[DFT-r2SCAN] CuGeZr in P4/nmm, (001)-oriented surface, 6.7 Å film: γ_surf = 2.01 J/m2
[DFT-r2SCAN] AuBi in P63/mmc, (10-10) surface, 11.9 Å film: γ_surf = 0.43 J/m2
[r2SCAN+SOC] SnSi3C in Imm2, (010) surface, 3.8 Å film: density of electronic states g(E) within roughly 0.2 eV on either side of the Fermi level = 0.197 states/eV per atom
[DFT-HSE06] CdZn3Se2Te2 in P3m1, (11-20) surface, 8.4 Å film: average distance from each atom to its closest neighbor = 2.504 Å, distance between the top and bottom atomic planes of the slab = 7.513 Å, minimum interatomic distance = 2.387 Å
[DFT-r2SCAN] CoAl2 in P4/mmm, neutral Co vacancy, 24-atom cell: density of electronic states g(E) within roughly 0.4 eV on either side of the Fermi level = 0.415 states/eV per atom
[DFT-r2SCAN] Mo5Ta4Ti in P4/mmm, vanadium substituting for Ti, 1 in 4: ΔE_sub = -0.12 eV
[DFT-HSE06] AlNb5W4 in P4/mmm, (101)-oriented surface, 12.7 Å film (remark: doubtful: it includes the strain energy of another functional's geometry): γ_surf = 3.31 J/m2
[DFT-PBEsol] K2Na2O4Th in C2/m, (001)-oriented surface, 14.2 Å film: ionization potential = 2.69 eV
[SevenNet-l3i5 (machine-learned potential)] Mg3Zn4O7 in Imm2, Ca substituting for Mg (site 2 of 2), 1 in 6: ΔE_sub = -0.09 eV
[DFT-r2SCAN] Ba4FeGaSe2 in Pm: density of electronic states g(E) within roughly 0.4 eV on either side of the Fermi level = 0.556 states/eV per atom, spin polarisation in the vicinity of the Fermi level = 6.60 %, largest single-site spin moment (m_max) = 3.009 Bohr magnetons, enthalpy of mixing ΔH_mix from the Cmcm end members Ba2GaSe and Ba2FeSe = -18.11 meV atom⁻¹
[HISS] Al5Mo in C2/c, Mn_Al center (next to 9 Al and 3 Mo), 1 in 30: density of electronic states g(E) within roughly 0.4 eV on either side of the Fermi level = 0.177 states/eV per atom, spin polarisation in the vicinity of the Fermi level = -13.17 %, total spin magnetic moment of the cell = 4.533 Bohr magnetons, largest single-site spin moment (m_max) = 4.181 Bohr magnetons
[DFT-HSE06] BiIn in P4/nmm, S_Bi center, 1 in 16: ΔE_sub = -0.57 eV
[rev-vdW-DF2] NbS5Te3W3 in P3m1, P_S center (site 3 of 5), 1 in 15 (remark: doubtful): density of electronic states g(E) within roughly 0.4 eV on either side of the Fermi level = 0.395 states/eV per atom
[DFT-r2SCAN] Sr5Ge2Sb in Fmmm, neutral Sr vacancy (14-fold site), 32-atom cell: mean outward displacement of first-shell atoms from the defect site = -0.086 Å, maximum atomic displacement in the host lattice = 0.286 Å
[MACE-MPA-0 (machine-learned potential)] MoSi4Ti3 in Cmc21: V/N = 14.5 A^3/atom
[DFT-HSE06] CaGaPt in P-6m2, neutral Pt_Ga center, 36-atom cell, from the pure elements (remark: doubtful: it includes the strain energy of another functional's geometry): ΔEf = 0.08 eV
[DFT-PBEsol] ordered Ge0.2Si0.8 in I41/amd, (001)-oriented surface, 13.7 Å film, hydrogen-capped: ionization potential = 4.81 eV
[DFT-r2SCAN] Al4CaMg in F-43m, Y_Ca center, 1 in 8: unit-cell edge length a = 7.807 Å, doped-site bond distance d_avg, averaged over the 16 nearest neighbours = 3.237 Å, ΔV/V (per-atom volumes) = -0.294 %
[r2SCAN+D3(BJ)] I2NbSSe in P-1, atomically thin sheet, 2 layers: ionization potential = 5.42 eV
[DFT (LDA)] S2Se2SnV in P-3m1, Ga_V center, 1 in 4: density of electronic states g(E) within roughly 0.4 eV on either side of the Fermi level = 0.397 states/eV per atom, total spin magnetic moment of the cell = 0.000 Bohr magnetons, largest single-site spin moment (m_max) = 0.000 Bohr magnetons
[DFT-r2SCAN] Br4KRb2Tl in P2/m, neutral Vac_Rb center (site 2 of 2), 32-atom cell: total spin magnetic moment of the cell = 1 Bohr magnetons, largest single-site spin moment (m_max) = 0.069 Bohr magnetons
[vdW-DF-cx] GePPd2Sr in I4mm, Pt_Pd center, 1 in 10: density of electronic states g(E) within roughly 0.4 eV on either side of the Fermi level = 0.494 states/eV per atom
[DFT-r2SCAN] AlPtY4Zn2 in R-3m: unit-cell edge length a = 5.025 Å, unit-cell edge length c = 24.54 Å
[DFT-HSE06] MoPt4Ni3 in C2/m, Au substituting for Ni (next to 4 Mo and 8 Pt), 1 in 12: density of electronic states g(E) within roughly 0.4 eV on either side of the Fermi level = 0.363 states/eV per atom, spin polarisation in the vicinity of the Fermi level = 11.85 %, total spin magnetic moment of the cell = 20.71 Bohr magnetons, largest single-site spin moment (m_max) = 1.402 Bohr magnetons